DFT results

Rb2PdAgF6 in I4/mmm, #139, uniaxially strained by -2% along [001]; GGA-PBEsol; lattice constant a 6.138 Å; lattice constant c 8.498 Å; density 5.179 g/cm³; mean distance to the nearest neighbour 2.266 Å; shortest distance from Ag to its first shell of neighbours 2.227 Å; longest distance from Ag to its first shell of neighbours 2.269 Å
BiRuO3 in R3c, #161, (0001) in-plane biaxial strain of -1.2%; GGA-PBE; lattice constant a 5.725 Å; lattice constant c 13.01 Å; density 9.663 g/cm³; mean distance to the nearest neighbour 2.120 Å; shortest distance from Ru to its first shell of neighbours 2.059 Å; longest distance from Ru to its first shell of neighbours 2.066 Å